According to transition-state theory on ωB97M(2)//PBE0-D3(BJ), the gas-phase reaction Rh(OAc)3 + H2 → RhH(OAc)2 + AcOH (remark: not checked against measurements; oxidative addition wasn't searched) has a base-10 logarithm of the per-molecule reaction rate in s⁻¹ at 200 °C and p(co-reactant) = 100 Pa of -3.8, a base-10 logarithm of the per-molecule reaction rate in s⁻¹ at 300 °C and p(co-reactant) = 100 Pa of -2.3 and a base-10 logarithm of the per-molecule reaction rate in s⁻¹ at 400 °C and p(co-reactant) = 100 Pa of -1.3.

According to transition-state theory on ωB97M-V//PBE0-D3(BJ), the gas-phase reaction RuBr3 + NH3 → RuBr2(NH2) + HBr (remark: not checked against measurements; the products need a change of spin; the barrier from the reactants' complex may be much higher) has a base-10 logarithm of the per-molecule reaction rate in s⁻¹ at 200 °C and p(co-reactant) = 100 Pa of -2.6, a base-10 logarithm of the per-molecule reaction rate in s⁻¹ at 300 °C and p(co-reactant) = 100 Pa of -1.6 and a base-10 logarithm of the per-molecule reaction rate in s⁻¹ at 400 °C and p(co-reactant) = 100 Pa of -0.8.

According to transition-state theory on PBE0-D3(BJ), the gas-phase reaction Rh(EtCp)(cod) + NH3 → Rh(NH2)(cod) + EtCpH (cod: 1,5-cyclooctadiene) (remark: not checked against measurements; the saddle lies below the separated products; the barrier from the reactants' complex may be much higher) has a base-10 logarithm of the per-molecule reaction rate in s⁻¹ at 200 °C and p(co-reactant) = 100 Pa of -13.6, a base-10 logarithm of the per-molecule reaction rate in s⁻¹ at 300 °C and p(co-reactant) = 100 Pa of -10.8 and a base-10 logarithm of the per-molecule reaction rate in s⁻¹ at 400 °C and p(co-reactant) = 100 Pa of -8.9.

According to transition-state theory on r²SCAN-D4//ωB97M-V, the gas-phase reaction GaI3 + NH3 → GaI2(NH2) + HI (remark: not checked against measurements; the saddle lies below the separated products; the barrier from the reactants' complex may be much higher) has a base-10 logarithm of the per-molecule reaction rate in s⁻¹ at 200 °C and p(co-reactant) = 100 Pa of -3.5, a base-10 logarithm of the per-molecule reaction rate in s⁻¹ at 300 °C and p(co-reactant) = 100 Pa of -2.3 and a base-10 logarithm of the per-molecule reaction rate in s⁻¹ at 400 °C and p(co-reactant) = 100 Pa of -1.5.

At the transition-state theory on PBE0-D3(BJ) level, the gas-phase reaction Sc(dmap)3 + H2O → Sc(OH)(dmap)2 + Hdmap (dmap: 1-dimethylamino-2-propoxo) (remark: not checked against measurements; the saddle lies below the separated products; the reactants first form a complex; the barrier from the reactants' complex may be much higher) shows a base-10 logarithm of the per-molecule reaction rate in s⁻¹ at 200 °C and p(co-reactant) = 100 Pa of 3.2, a base-10 logarithm of the per-molecule reaction rate in s⁻¹ at 300 °C and p(co-reactant) = 100 Pa of 2.9 and a base-10 logarithm of the per-molecule reaction rate in s⁻¹ at 400 °C and p(co-reactant) = 100 Pa of 2.7.

According to transition-state theory on PBE0-D3(BJ)//ωB97M-V, the gas-phase reaction Hf(MeCp)2Me(OMe) + NH3 → Hf(MeCp)2Me(NH2) + MeOH (remark: not checked against measurements; the barrier from the reactants' complex may be much higher) has a base-10 logarithm of the per-molecule reaction rate in s⁻¹ at 200 °C and p(co-reactant) = 100 Pa of -7.2, a base-10 logarithm of the per-molecule reaction rate in s⁻¹ at 300 °C and p(co-reactant) = 100 Pa of -5.8 and a base-10 logarithm of the per-molecule reaction rate in s⁻¹ at 400 °C and p(co-reactant) = 100 Pa of -4.7.

At the transition-state theory on PBE0-D3(BJ) level, the gas-phase reaction Sb(OEt)3 + H2O → Sb(OH)(OEt)2 + EtOH (remark: not checked against measurements; the barrier from the reactants' complex may be much higher) shows a base-10 logarithm of the per-molecule reaction rate in s⁻¹ at 200 °C and p(co-reactant) = 100 Pa of -2.4, a base-10 logarithm of the per-molecule reaction rate in s⁻¹ at 300 °C and p(co-reactant) = 100 Pa of -1.7 and a base-10 logarithm of the per-molecule reaction rate in s⁻¹ at 400 °C and p(co-reactant) = 100 Pa of -1.2.

According to transition-state theory on ωB97M-V//PBE0-D3(BJ), the gas-phase reaction PdCp(allyl) + NH3 → Pd(allyl)(NH2) + CpH (remark: not checked against measurements; the saddle lies below the separated products; the barrier from the reactants' complex may be much higher) has a base-10 logarithm of the per-molecule reaction rate in s⁻¹ at 200 °C and p(co-reactant) = 100 Pa of -7.9, a base-10 logarithm of the per-molecule reaction rate in s⁻¹ at 300 °C and p(co-reactant) = 100 Pa of -6.1 and a base-10 logarithm of the per-molecule reaction rate in s⁻¹ at 400 °C and p(co-reactant) = 100 Pa of -4.8.

According to transition-state theory on r²SCAN-D4//PBE0-D3(BJ), the gas-phase reaction Ir(allyl)(cod) + NH3 → Ir(NH2)(cod) + propene (cod: 1,5-cyclooctadiene) (remark: not checked against measurements; the saddle lies below the separated products; a species has a lower, rearranged form; the barrier from the reactants' complex may be much higher) has a base-10 logarithm of the per-molecule reaction rate in s⁻¹ at 200 °C and p(co-reactant) = 100 Pa of -2.8, a base-10 logarithm of the per-molecule reaction rate in s⁻¹ at 300 °C and p(co-reactant) = 100 Pa of -1.3 and a base-10 logarithm of the per-molecule reaction rate in s⁻¹ at 400 °C and p(co-reactant) = 100 Pa of -0.8.

At the transition-state theory on ωB97M-V//PBE0-D3(BJ) level, the gas-phase reaction SiH3(NMe2) + H2O → SiH2(NMe2)(OH) + H2 (remark: not checked against measurements; the barrier from the reactants' complex may be much higher) shows a base-10 logarithm of the per-molecule reaction rate in s⁻¹ at 200 °C and p(co-reactant) = 100 Pa of -12.1, a base-10 logarithm of the per-molecule reaction rate in s⁻¹ at 300 °C and p(co-reactant) = 100 Pa of -9.7 and a base-10 logarithm of the per-molecule reaction rate in s⁻¹ at 400 °C and p(co-reactant) = 100 Pa of -7.9.

According to transition-state theory on r²SCAN-D4//ωB97M-V, the gas-phase reaction Si(OtBu)4 + H2S → Si(OtBu)3(SH) + tBuOH (remark: not checked against measurements; the barrier from the reactants' complex may be much higher) has a base-10 logarithm of the per-molecule reaction rate in s⁻¹ at 200 °C and p(co-reactant) = 100 Pa of -16.4, a base-10 logarithm of the per-molecule reaction rate in s⁻¹ at 300 °C and p(co-reactant) = 100 Pa of -13.2 and a base-10 logarithm of the per-molecule reaction rate in s⁻¹ at 400 °C and p(co-reactant) = 100 Pa of -10.9.

According to transition-state theory on PBE0-D3(BJ), the gas-phase reaction AlH3(NEtMe2) + NH3 → AlH2(NH2)(NEtMe2) + H2 (remark: not checked against measurements; the barrier from the reactants' complex may be much higher) has a base-10 logarithm of the per-molecule reaction rate in s⁻¹ at 200 °C and p(co-reactant) = 100 Pa of -4.8, a base-10 logarithm of the per-molecule reaction rate in s⁻¹ at 300 °C and p(co-reactant) = 100 Pa of -3.5 and a base-10 logarithm of the per-molecule reaction rate in s⁻¹ at 400 °C and p(co-reactant) = 100 Pa of -2.6.

According to transition-state theory on r²SCAN-D4//PBE0-D3(BJ), the gas-phase reaction InMe2(dmp) + HF → InMeF(dmp) + CH4 (dmp: 3-dimethylaminopropyl) (remark: not checked against measurements; the barrier from the reactants' complex may be much higher) has a base-10 logarithm of the per-molecule reaction rate in s⁻¹ at 200 °C and p(co-reactant) = 100 Pa of 2.8, a base-10 logarithm of the per-molecule reaction rate in s⁻¹ at 300 °C and p(co-reactant) = 100 Pa of 2.8 and a base-10 logarithm of the per-molecule reaction rate in s⁻¹ at 400 °C and p(co-reactant) = 100 Pa of 2.7.

At the transition-state theory on r²SCAN-D4//PBE0-D3(BJ) level, the gas-phase reaction Ru(allyl)2(CO)2 + NH3 → Ru(allyl)(NH2)(CO)2 + propene (remark: not checked against measurements; the saddle lies below the separated products; the barrier from the reactants' complex may be much higher) shows a base-10 logarithm of the per-molecule reaction rate in s⁻¹ at 200 °C and p(co-reactant) = 100 Pa of -3.2, a base-10 logarithm of the per-molecule reaction rate in s⁻¹ at 300 °C and p(co-reactant) = 100 Pa of -2.2 and a base-10 logarithm of the per-molecule reaction rate in s⁻¹ at 400 °C and p(co-reactant) = 100 Pa of -1.6.

According to transition-state theory on ωB97M-V//PBE0-D3(BJ), the gas-phase reaction Hf(NEt2)4 + H2O → Hf(NEt2)3(OH) + HNEt2 (remark: not checked against measurements; the reactants first form a complex; the barrier from the reactants' complex may be much higher) has a base-10 logarithm of the per-molecule reaction rate in s⁻¹ at 200 °C and p(co-reactant) = 100 Pa of 4.2, a base-10 logarithm of the per-molecule reaction rate in s⁻¹ at 300 °C and p(co-reactant) = 100 Pa of 3.8 and a base-10 logarithm of the per-molecule reaction rate in s⁻¹ at 400 °C and p(co-reactant) = 100 Pa of 3.5.

At the transition-state theory on CCSD(T)//PBE0-D3(BJ) level, the gas-phase reaction SiH2Me2 + H2O → SiHMe2(OH) + H2 (remark: not checked against measurements; the barrier from the reactants' complex may be much higher) shows a base-10 logarithm of the per-molecule reaction rate in s⁻¹ at 200 °C and p(co-reactant) = 100 Pa of -14.6, a base-10 logarithm of the per-molecule reaction rate in s⁻¹ at 300 °C and p(co-reactant) = 100 Pa of -11.6 and a base-10 logarithm of the per-molecule reaction rate in s⁻¹ at 400 °C and p(co-reactant) = 100 Pa of -9.4.

At the transition-state theory on ωB97M(2)//PBE0-D3(BJ) level, the gas-phase reaction PCl3 + HF → PFCl2 + HCl (remark: not checked against measurements; the barrier from the reactants' complex may be much higher) shows a base-10 logarithm of the per-molecule reaction rate in s⁻¹ at 200 °C and p(co-reactant) = 100 Pa of -13.0, a base-10 logarithm of the per-molecule reaction rate in s⁻¹ at 300 °C and p(co-reactant) = 100 Pa of -10.1 and a base-10 logarithm of the per-molecule reaction rate in s⁻¹ at 400 °C and p(co-reactant) = 100 Pa of -8.1.

At the transition-state theory on r²SCAN-D4//PBE0-D3(BJ) level, the gas-phase reaction Zr(OEt)4 + H2O → Zr(OH)(OEt)3 + EtOH (remark: not checked against measurements; the saddle lies below the separated products; the reactants first form a complex; the barrier from the reactants' complex may be much higher) shows a base-10 logarithm of the per-molecule reaction rate in s⁻¹ at 200 °C and p(co-reactant) = 100 Pa of 3.8, a base-10 logarithm of the per-molecule reaction rate in s⁻¹ at 300 °C and p(co-reactant) = 100 Pa of 3.5 and a base-10 logarithm of the per-molecule reaction rate in s⁻¹ at 400 °C and p(co-reactant) = 100 Pa of 3.3.

According to transition-state theory on CCSD(T)//PBE0-D3(BJ), the gas-phase reaction SbF3 + H2O → SbF2(OH) + HF (remark: not checked against measurements; the barrier from the reactants' complex may be much higher) has a base-10 logarithm of the per-molecule reaction rate in s⁻¹ at 200 °C and p(co-reactant) = 100 Pa of -1.1, a base-10 logarithm of the per-molecule reaction rate in s⁻¹ at 300 °C and p(co-reactant) = 100 Pa of -0.4 and a base-10 logarithm of the per-molecule reaction rate in s⁻¹ at 400 °C and p(co-reactant) = 100 Pa of 0.1.

According to transition-state theory on ωB97M-V//PBE0-D3(BJ), the gas-phase reaction Ge2H6 + NH3 → GeH3(NH2) + GeH4 (remark: not checked against measurements; the barrier from the reactants' complex may be much higher) has a base-10 logarithm of the per-molecule reaction rate in s⁻¹ at 200 °C and p(co-reactant) = 100 Pa of -16.4, a base-10 logarithm of the per-molecule reaction rate in s⁻¹ at 300 °C and p(co-reactant) = 100 Pa of -12.9 and a base-10 logarithm of the per-molecule reaction rate in s⁻¹ at 400 °C and p(co-reactant) = 100 Pa of -10.4.

According to transition-state theory on ωB97M(2)//PBE0-D3(BJ), the gas-phase reaction Zr(MeCp)2Me(OMe) + NH3 → Zr(MeCp)2(NH2)(OMe) + CH4 (remark: not checked against measurements; the barrier from the reactants' complex may be much higher) has a base-10 logarithm of the per-molecule reaction rate in s⁻¹ at 200 °C and p(co-reactant) = 100 Pa of -8.6, a base-10 logarithm of the per-molecule reaction rate in s⁻¹ at 300 °C and p(co-reactant) = 100 Pa of -6.7 and a base-10 logarithm of the per-molecule reaction rate in s⁻¹ at 400 °C and p(co-reactant) = 100 Pa of -5.3.

At the transition-state theory on r²SCAN-D4//PBE0-D3(BJ) level, the gas-phase reaction WF4 + NH3 → WF3(NH2) + HF (remark: not checked against measurements; the saddle lies below the separated products; the program warned about an electronic state; the barrier from the reactants' complex may be much higher) shows a base-10 logarithm of the per-molecule reaction rate in s⁻¹ at 200 °C and p(co-reactant) = 100 Pa of -2.3, a base-10 logarithm of the per-molecule reaction rate in s⁻¹ at 300 °C and p(co-reactant) = 100 Pa of -1.4 and a base-10 logarithm of the per-molecule reaction rate in s⁻¹ at 400 °C and p(co-reactant) = 100 Pa of -0.7.

At the transition-state theory on PBE0-D3(BJ) level, the gas-phase reaction VO(OiPr)3 + NH3 → VO(NH2)(OiPr)2 + iPrOH (remark: not checked against measurements; the barrier from the reactants' complex may be much higher) shows a base-10 logarithm of the per-molecule reaction rate in s⁻¹ at 200 °C and p(co-reactant) = 100 Pa of -5.8, a base-10 logarithm of the per-molecule reaction rate in s⁻¹ at 300 °C and p(co-reactant) = 100 Pa of -4.3 and a base-10 logarithm of the per-molecule reaction rate in s⁻¹ at 400 °C and p(co-reactant) = 100 Pa of -3.2.

According to transition-state theory on ωB97M-V//PBE0-D3(BJ), the gas-phase reaction Zn(OMe)2 + H2S → Zn(OMe)(SH) + MeOH (remark: not checked against measurements; the reactants first form a complex; the barrier from the reactants' complex may be much higher) has a base-10 logarithm of the per-molecule reaction rate in s⁻¹ at 200 °C and p(co-reactant) = 100 Pa of 4.6, a base-10 logarithm of the per-molecule reaction rate in s⁻¹ at 300 °C and p(co-reactant) = 100 Pa of 4.3 and a base-10 logarithm of the per-molecule reaction rate in s⁻¹ at 400 °C and p(co-reactant) = 100 Pa of 4.1.

According to transition-state theory on PBE0-D3(BJ)//ωB97M-V, the gas-phase reaction Cu(thd)2 + HF → CuF(thd) + Hthd (thd: 2,2,6,6-tetramethyl-3,5-heptanedionato) (remark: not checked against measurements; the saddle lies below the separated products; the barrier from the reactants' complex may be much higher) has a base-10 logarithm of the per-molecule reaction rate in s⁻¹ at 200 °C and p(co-reactant) = 100 Pa of 2.1, a base-10 logarithm of the per-molecule reaction rate in s⁻¹ at 300 °C and p(co-reactant) = 100 Pa of 2.2 and a base-10 logarithm of the per-molecule reaction rate in s⁻¹ at 400 °C and p(co-reactant) = 100 Pa of 2.4.

At the transition-state theory on CCSD(T)//PBE0-D3(BJ) level, the gas-phase reaction VF4 + H2O → VF3(OH) + HF (remark: not checked against measurements; the barrier from the reactants' complex may be much higher) shows a base-10 logarithm of the per-molecule reaction rate in s⁻¹ at 200 °C and p(co-reactant) = 100 Pa of 0.1, a base-10 logarithm of the per-molecule reaction rate in s⁻¹ at 300 °C and p(co-reactant) = 100 Pa of 0.6 and a base-10 logarithm of the per-molecule reaction rate in s⁻¹ at 400 °C and p(co-reactant) = 100 Pa of 0.9.

According to transition-state theory on PBE0-D3(BJ), the gas-phase reaction Ga(NEtMe)3 + H2O → Ga(NEtMe)2(OH) + HNEtMe (remark: not checked against measurements; the saddle lies below the separated products; the reactants first form a complex; the barrier from the reactants' complex may be much higher) has a base-10 logarithm of the per-molecule reaction rate in s⁻¹ at 200 °C and p(co-reactant) = 100 Pa of 5.0, a base-10 logarithm of the per-molecule reaction rate in s⁻¹ at 300 °C and p(co-reactant) = 100 Pa of 4.4 and a base-10 logarithm of the per-molecule reaction rate in s⁻¹ at 400 °C and p(co-reactant) = 100 Pa of 4.0.

At the transition-state theory on r²SCAN-D4//PBE0-D3(BJ) level, the gas-phase reaction BiCl3 + HF → BiFCl2 + HCl (remark: not checked against measurements; the saddle lies below the separated products; the barrier from the reactants' complex may be much higher) shows a base-10 logarithm of the per-molecule reaction rate in s⁻¹ at 200 °C and p(co-reactant) = 100 Pa of 0.8, a base-10 logarithm of the per-molecule reaction rate in s⁻¹ at 300 °C and p(co-reactant) = 100 Pa of 1.2 and a base-10 logarithm of the per-molecule reaction rate in s⁻¹ at 400 °C and p(co-reactant) = 100 Pa of 1.5.

At the transition-state theory on ωB97M-V//PBE0-D3(BJ) level, the gas-phase reaction HfMe4 + H2S → HfMe3(SH) + CH4 (remark: not checked against measurements; the barrier from the reactants' complex may be much higher) shows a base-10 logarithm of the per-molecule reaction rate in s⁻¹ at 200 °C and p(co-reactant) = 100 Pa of -0.3, a base-10 logarithm of the per-molecule reaction rate in s⁻¹ at 300 °C and p(co-reactant) = 100 Pa of 0.3 and a base-10 logarithm of the per-molecule reaction rate in s⁻¹ at 400 °C and p(co-reactant) = 100 Pa of 0.8.

According to transition-state theory on PBE0-D3(BJ), the gas-phase reaction SiHMe3 + H2O → SiMe3(OH) + H2 (remark: not checked against measurements; the barrier from the reactants' complex may be much higher) has a base-10 logarithm of the per-molecule reaction rate in s⁻¹ at 200 °C and p(co-reactant) = 100 Pa of -13.6, a base-10 logarithm of the per-molecule reaction rate in s⁻¹ at 300 °C and p(co-reactant) = 100 Pa of -10.7 and a base-10 logarithm of the per-molecule reaction rate in s⁻¹ at 400 °C and p(co-reactant) = 100 Pa of -8.7.

At the transition-state theory on ωB97M(2)//PBE0-D3(BJ) level, the gas-phase reaction SiH3(NSi2H6) + H2O → SiH3(OH) + disilazane (NSi2H6: disilylamido) (remark: not checked against measurements; the barrier from the reactants' complex may be much higher) shows a base-10 logarithm of the per-molecule reaction rate in s⁻¹ at 200 °C and p(co-reactant) = 100 Pa of -10.1, a base-10 logarithm of the per-molecule reaction rate in s⁻¹ at 300 °C and p(co-reactant) = 100 Pa of -7.9 and a base-10 logarithm of the per-molecule reaction rate in s⁻¹ at 400 °C and p(co-reactant) = 100 Pa of -6.3.

At the transition-state theory on CCSD(T)//PBE0-D3(BJ) level, the gas-phase reaction RuCpEt(CO)2 + NH3 → RuCp(NH2)(CO)2 + C2H6 (remark: not checked against measurements; the barrier from the reactants' complex may be much higher) shows a base-10 logarithm of the per-molecule reaction rate in s⁻¹ at 200 °C and p(co-reactant) = 100 Pa of -25.2, a base-10 logarithm of the per-molecule reaction rate in s⁻¹ at 300 °C and p(co-reactant) = 100 Pa of -20.3 and a base-10 logarithm of the per-molecule reaction rate in s⁻¹ at 400 °C and p(co-reactant) = 100 Pa of -16.9.